compound; method; result
Au(111)–ML ZrS3 interface; r2SCAN+rVV10; "unrelaxed work of separation W_sep 0.584 J/m²; monolayer–substrate separation 2.84 Å; work function Φ of the contact 5.21 eV; VL shift on addition of the two-dimensional layer -0.418 eV"
tetragonal AlInAs2(100) [zincblende (110)] on top of orthorhombic LaLuO3(001), coincidence cell 2; r2SCAN+rVV10; "ideal work of separation (W_sep) 2.03 J/m²; minimum distance across the interface d_min 1.77 Å; interface dipole potential step ΔV 2.02 eV"
orthorhombic perovskite GdGaO3(100) on top of cubic BaZrO3(110); r2SCAN+rVV10; "ideal work of separation (W_sep) 1.80 J/m²; minimum distance across the interface d_min 1.90 Å; interface dipole potential step ΔV 0.346 eV"
I23 Bi12SiO20(110) on P-4m2 AlGaAs2(100) [zincblende (110)], fit 2; r2SCAN+rVV10; "ideal work of separation (W_sep) 0.844 J/m²; minimum distance across the interface d_min 1.74 Å; interface dipole potential step ΔV -0.963 eV"
tetragonal RbAgO(100)/cubic Si(111) interface, coincidence cell 2; r2SCAN+rVV10 with HSE06 band edges; "valence band discontinuity ΔEv (positive if higher in RbAgO) -0.606 eV; conduction band discontinuity ΔEc (positive if higher in RbAgO) 1.16 eV"
tetragonal ScPO4(110)/cubic Ge(100) interface; r2SCAN+rVV10 with HSE06 band edges; "valence band discontinuity ΔEv (positive if higher in ScPO4) -5.00 eV; conduction band discontinuity ΔEc (positive if higher in ScPO4) 1.04 eV"
Pd(111) on HfO2(111) (baddeleyite structure); r2SCAN+rVV10 with HSE06 band edges; n-type Schottky barrier height 2.47 eV
cubic SiGe(110)/orthorhombic Ca3VN3(001) interface; r2SCAN+rVV10 with HSE06 band edges; "valence band discontinuity ΔEv (positive if higher in SiGe) 1.10 eV; conduction band discontinuity ΔEc (positive if higher in SiGe) 0.198 eV"